DFT-PBE predicts that ThIr (Pm-3m, no. 221) has a volume of 22.9 Å³/atom.